Computed values

tetragonal Ru2RhNi2Al5 (space group P4mm), neutral ruthenium vacancy (8-fold site), 40-site supercell | rev-vdW-DF2 | density of states within about 0.4 eV of the Fermi level: 0.406 states/eV per atom
triclinic LuMoO4Cl (010) surface (space group P-1), film 11.9 angstroms in thickness | HISS+SOC | calculated band gap: 4.65 eV
monoclinic Hf2ZrSn2S10 (space group Cm) | r2SCAN+D3(BJ) | lattice constant a: 13.38 Å | lattice constant b: 3.642 Å | lattice constant c: 14.12 Å | density: 4.863 g/cm³ | mean distance to the nearest neighbour: 2.534 Å | β of the conventional cell: 92.86 °
MgTl2SiTe4 (space group I-42m) | TASK | mean electron effective mass: 0.47 m_e
Hf6AlN (space group R-3), (11-20) surface, 4.1 Å film | r2SCAN | calculated band gap: 0.00 eV
monoclinic ordered CdSiSb1.5As0.5 (space group C2) | r2SCAN | mean electron effective mass: 0.05 m_e
orthorhombic CsKMoOF5 (space group Imm2) | HSE06 | density: 3.372 g/cm³ | mean distance to the nearest neighbour: 2.131 Å | lattice constant a: 6.376 Å | lattice constant b: 6.322 Å | lattice constant c: 9.258 Å | mean distance from Cs to its 12 nearest neighbours: 3.232 Å
tetragonal AgAu3In8 (space group P422) | SG4 | formation energy: -0.15 eV/atom